Task: estimate the r2SCAN result for an O vacancy with added NH near the interface of amorphous HfO2 on amorphous InGa3Zn2O8 (d_int = 0.7 Å (in a-InGa3Zn2O8, from interface #1)) (remark: one site in one model; the glass itself may hold the carrier; the passivant doesn't stay bonded at the defect; includes a wider rearrangement of the stack; the same calculation in HSE06 missed its lab check).
Answer: transition level above valence band of amorphous InGa3Zn2O8 (+5/0) 1.35 eV

Task: estimate the TASK result for In_i point defect near the interface of a-Al2O3 on a-InGa3Zn2O8 (2.8 Å into the amorphous InGa3Zn2O8 from interface 1, bonded to 6 O at charge +3, bonded to 1 Ga + 3 O at charge +1) (remark: one site in one model; a metastable level in HSE06; the glass itself may hold the carrier; includes a wider rearrangement of the stack; not converged with the cell's size; the same calculation in HSE06 missed its lab check).
Answer: transition level above valence band of amorphous InGa3Zn2O8 (+3/+2) 2.22 eV